Simulation summary

crystal  case  theory  ⟨S^2⟩ at 0.35 Å separation  ⟨S^2⟩ at 0.4 Å separation  ⟨S^2⟩ at 0.45 Å separation  ⟨S^2⟩ at 0.5 Å separation  ⟨S^2⟩ at 0.6 Å separation  ⟨S^2⟩ at 0.7 Å separation
an isolated pair of neutral Nb and Ir atoms  lowest electronic state found, spin-unrestricted  scalar-relativistic r2SCAN  1.00  0.26  6.01  6.01  6.01  6.00